DFT results

YGaBr [P-3m1]
functional: r2SCAN+rVV10
interband contribution to ε2 at 0.5 eV: 0.80
interband contribution to ε2 at 0.75 eV: 0.41
interband contribution to ε2 at 1 eV: 2.0
interband contribution to ε2 at 1.25 eV: 9.7
interband contribution to ε2 at 1.5 eV: 6.8
interband contribution to ε2 at 2 eV: 21